DFT results

With r²SCAN, we obtain for an O atom (bonded to 3 Ga; 2.73 Å from the defect) at an O vacancy holding two H (charge +2; as one H on metal and a hydroxyl; the missing O was bonded to 3 Ga; nearest metals Ga at 2.0 Å, Ga at 2.2 Å, Ga at 2.6 Å, Ga at 3.2 Å and Ga at 3.4 Å) in amorphous In-Ga mixed oxide with a molar In-to-Ga ratio of 1:5 (remark: such values missed their lab check; a learned potential made the glass) an oxygen-17 quadrupolar coupling C_Q of 5.31 MHz and an EFG asymmetry parameter η of 0.38. With transition-state theory on optB88-vdW//r2SCAN+rVV10, we obtain for the reaction O-H* + AlEt3 → O-AlEt2* + C2H6 (AlEt3 = triethylaluminium) on amorphous SiO2 with 4.1 OH per nm² (1.45 nm² cell, gas at 10 Pa) (remark: r2SCAN+rVV10 missed its lab check on sticking probabilities; one patch of a glass that a learned potential made; the slab has a lower form) a k<sub>B</sub> T² d ln k/dT for the reaction from the adsorbed state at 250 °C of 0.05 eV, a log10 of the first-order rate constant for reaction of the adsorbed species, in s⁻¹, at 250 °C of 12.9, a common logarithm of the rate coefficient for the reverse process (per second) at 250 °C of -6.5 and a decadic logarithm of the reaction probability per incident molecule at 250 °C of 0.0. With PBE0-D3(BJ)//ωB97X-D3(BJ), we obtain for the gas-phase dissociative electron attachment e⁻ + Ti(OiPr)2 → Ti(OiPr) + OiPr⁻ (remark: not checked against measurements; a ground state's spin is unsure) a 0 K thermochemical threshold energy of 3.22 eV. With r²SCAN, we obtain for an O atom (bonded to 2 In and 1 Ga; 2.70 Å from the defect) at an O vacancy holding two H (charge +2; as one H on metal and a hydroxyl; the missing O was bonded to 1 In and 2 Ga; nearest metals Ga at 1.8 Å, In at 2.1 Å, Ga at 2.2 Å, In at 3.3 Å and Ga at 3.6 Å) in amorphous In-Ga mixed oxide with a molar In-to-Ga ratio of 1:2 (remark: not checked against measurements; a learned potential made the glass; the structure isn't a minimum in HSE06; without the cell's charged background, about 0.2 eV higher per unit of positive charge; with the core hole its sign may differ) an initial-state chemical shift of the O 1s binding energy from its mean in the defect-free film of -0.62 eV and an O 1s binding energy shift without final-state effects, relative to the same atom in the absence of the defect of -0.02 eV. With r2SCAN+rVV10, we obtain for a 6-atom Ag cluster on Si(111), with one H on each top Si atom (lowest heaped or upright form) a shortest Ag-Ag bond length in the cluster of 2.67 Å, a closest contact with a surface H atom of 1.92 Å, a q<sub>B</sub>(cluster) of 0.13 e, a Hirshfeld-partitioned net spin moment on the supported cluster of 0.0 μ_B and an adhesion energy relative to the free cluster frozen in its supported geometry (positive = bound) of 1.73 eV. With transition-state theory on HSE06-D3(BJ)//r2SCAN+rVV10, we obtain for the reaction N-H* + HfCl4 → N-HfCl3* + HCl at a full inhibitor layer of acetylacetone (enol) (bound by Hacac + NH2* → C5H7O2* + NH3; 3.4 per nm²), less one molecule per cell, on amorphous Si<sub>3</sub>N<sub>4</sub> with surface densities of 4.3 NH<sub>2</sub> and 4.3 NH per nm² (1.16 nm² surface unit cell, gas-phase pressure of 10 Pa) (remark: not checked against measurements; from a constrained structure, not a true saddle; its edge-sharing tetrahedra may be unusually reactive; one patch of a glass that a learned potential made; the slab has a lower form; with estimated vibrations) a k<sub>B</sub> T² d ln k/dT for the reaction from the adsorbed state at 250 °C of 1.27 eV, a log10 of the first-order rate constant for reaction of the adsorbed species, in s⁻¹, at 250 °C of 0.9 and a decadic logarithm of the reaction probability per incident molecule at 250 °C of -6.0. With HSE06 ΔSCF on r2SCAN geometries, we obtain for an O atom (neighbours Ga at 1.84 Å (which has 5 O), Zn at 1.87 Å (4 O), Ga at 1.87 Å (5 O); 2.74 Å from the defect) at an O vacancy holding one H (charge +1; as H on metal; the missing O was bonded to 3 Ga; nearest metals Ga at 1.8 Å, Ga at 2.0 Å, Ga at 2.0 Å, Zn at 3.2 Å and Ga at 3.4 Å) in amorphous Ga-Zn mixed oxide with a molar Ga-to-Zn ratio of 5:1 (remark: not checked against measurements; a learned potential made the glass; includes a lasting rearrangement of the glass; without the cell's charged background, about 0.2 eV higher per unit of positive charge) an O 1s chemical shift in binding energy, referenced to the average of all O sites in the defect-free film of -0.82 eV. Calculations on the reaction Hf(CH3CN)* + CH3CN(g) → Hf(CH3CN)2* at a top Hf atom (originally bonded to 4 O and 3 Cl) on chlorinated m-HfO<sub>2</sub>(-111) with 9.2 Cl/nm² (1.31 nm² surface cell) with HSE06-D3(BJ)//r2SCAN+rVV10 (remark: not checked against measurements; a state may be metastable; includes the strain of a crowded layer; may include a rearrangement of the surface) yield a reaction energy ΔE for taking up the ligand of -0.53 eV. With B3LYP-D4/C-PCM with no outer waters, we obtain for aqueous [Fe(C2H3O2)2(H2O)4]⁺ (octahedral, sextet, ligand bound by 2 carboxyl O; ligand, in any protonation state: acetate) a length of the O–H bond to the most positive H atom of 0.973 Å, a ZPVE of 525.7 kJ/mol and a Fe coordination number of 6. Calculations on SnCl4 adsorbed on amorphous Si2N2O with 1.7 NH2, 3.4 OH and 3.4 NH per nm² (1.18 nm² cell) with optB88-vdW//r2SCAN+rVV10 (remark: not checked against measurements; one patch of a glass that a learned potential made; the slab has a lower form) yield an E<sub>ads</sub> of the molecule (negative = bound) of -1.29 eV. Calculations on Mo<sub>3</sub>Pd<sub>2</sub>N (space group P4<sub>1</sub>32, no. 213) (r²SCAN geometry) with LAK yield a resistivity–mean free path product, constant-λ approximation of 53.2 ×10⁻¹⁶ Ω m². Calculations on the reactant complex of the gas-phase oxidative addition Ir(acac)(CO) + N2H4 → Ir(acac)(NH2)2(CO) (singlet; acac: acetylacetonate) with ωB97X-D3(BJ) yield an entropy relative to the separated reactants at 298 K and 1 bar of -168.1 J/(mol K) and a Hirshfeld fragment charge (first reactant) of -0.29 e. With a collision-limit estimate on PBE0-D3(BJ) with Lindemann falloff, we obtain for the gas-phase reaction TiCl3 → TiCl2 + Cl (remark: not checked against measurements) an upper bound on the rate constant as log10(k/s⁻¹), 300 °C, 100 Pa N<sub>2</sub> of -25.4. With r²SCAN, we obtain for the Shockley partial with its Burgers vector at 30° to the dislocation line in GaSb (space group F-43m, no. 216) (Burgers vector 1/6⟨112⟩, line along ⟨110⟩, glide plane (111), core structure: Ga core: glide set, with its core atoms paired along the line; Sb core: glide set, unreconstructed, dipole array with cores 21 Å apart) (remark: the same calculation in HSE06 missed its lab check; the cell has little or no gap, so it may not be converged; bands overlap or are partly filled) a HOMO position above bulk E<sub>v</sub>, both cores considered, bulk bandgap 0.42 eV of 0.03 eV and a lowest unoccupied level relative to the bulk VBM (over both cores, bulk band gap 0.42 eV) of 0.02 eV. Calculations on polar orthorhombic (Pca21) Hf0.5Zr0.5O2 with uncompensated vacancies on 1.56% of the O sites ((001) film at 0% biaxial strain, one quasi-random Hf16Zr16O63 cell, single domain, axis 1 the long one and 3 along the polarization as counted from fluorite) with LDA (remark: not checked against measurements) yield an elastic modulus C11 of 412 GPa, an elastic modulus C22 of 397 GPa, an elastic modulus C33 of 367 GPa, an elastic modulus C23 of 132 GPa, an elastic modulus C13 of 131 GPa and an elastic modulus C12 of 170 GPa. With RPBE//rev-vdW-DF2, we obtain for NH<sub>2</sub>/RhAl(110) with mixed Al/Rh termination (remark: the same calculation in rev-vdW-DF2 missed its lab check) an energy of formation from NH<sub>3</sub>(g) and H<sub>2</sub>(g) of -0.01 eV. Calculations on La3Te4 (space group I-43d) (r2SCAN structure) with LAK (remark: without dispersion, so weakly bound layers or chains may lie too far apart) yield a Fermi velocity averaged over the Fermi surface of 2.61 ×10⁵ m/s. With r²SCAN, we obtain for Cl substituting for N in c-BN a d<sub>min</sub>(Cl–B), q = -1 of 1.78 Å, a Δr(Cl) from the lattice site, q = -1 of 0.02 Å, a d<sub>min</sub>(Cl–B), q = -2 of 1.76 Å and a Δr(Cl) from the lattice site, q = -2 of 0.01 Å. Calculations on one Fe atom on a free-standing trigonal-prismatic (1H) WSe<sub>2</sub> monolayer with two adjacent Se top-bottom pairs missing with r2SCAN+rVV10 (remark: not checked against measurements; assumes that the spin changes freely; leaving the opening costs more) yield an activation energy for penetration of the sheet from the site where it lands of 1.15 eV. With HSE06 on r2SCAN geometries, we obtain for an O atom (bonded to 2 In, 1 Ga and 1 Zn; 3.68 Å from the defect) at interstitial H (charge -1; as a hydroxyl; nearest metals In at 2.6 Å, Ga at 2.6 Å, Ga at 3.1 Å, In at 3.3 Å and Ga at 3.4 Å) in a-InGaZnO<sub>4</sub> (low density, 5.53 g/cc) (remark: such values missed their lab check; a learned potential made the glass; metals trap two of the electrons, and in HSE06 such forms are almost never as stable as charge +1) an oxygen-17 quadrupolar coupling C_Q of -2.28 MHz. Calculations on H interstitial near the amorphous Al<sub>2</sub>O<sub>3</sub>/amorphous InGa<sub>3</sub>Zn<sub>2</sub>O<sub>8</sub> interface (d = 0.6 Å from interface 1 into a-InGa<sub>3</sub>Zn<sub>2</sub>O<sub>8</sub>, bonding: 1 O (q = +1), 1 Zn (q = -1)) with HSE (remark: one site in one model; shallow levels aren't counted; its depth differs with its charge) yield a q for E<sub>VBM</sub> ≤ E<sub>F</sub> ≤ E<sub>CBM</sub> in a-InGa<sub>3</sub>Zn<sub>2</sub>O<sub>8</sub> of 1 e. Calculations on the Ga vacancy at the As-core 30° Shockley partial in GaAs (space group F-43m, no. 216) (Burgers vector 1/6⟨112⟩, line along ⟨110⟩, glide plane (111), core structure: glide set, with its core atoms paired along the line, one defect per 16.0 Å of line) with r²SCAN (remark: this method missed its lab check in Si) yield a dislocation binding energy of the defect with charge 0, positive if attractive of 0.98 eV. With PBEsol + defect scattering theory, we obtain for Co substituting for Si in NiSi<sub>2</sub> (space group Fm-3m, no. 225) (remark: not checked against measurements; the real crystal may never be dilute in its defects; may not be converged with the cell's size) a dilute-limit defect resistivity per at.% of 19.2 μΩ cm per at.%. Calculations on an isolated ZnO(11-20) slab of 10 cation planes built from the P6_3mc wurtzite phase (clean slab with optimized in-plane lattice vectors, areas as cleaved) with r2SCAN+rVV10 (remark: not checked against measurements; the k-mesh can miss a band edge) yield a mean IE of the two faces of 6.26 eV, an E<sub>ea</sub> averaged over the two sides of 4.82 eV and a calculated E<sub>g</sub> (counting any surface states) of 1.44 eV.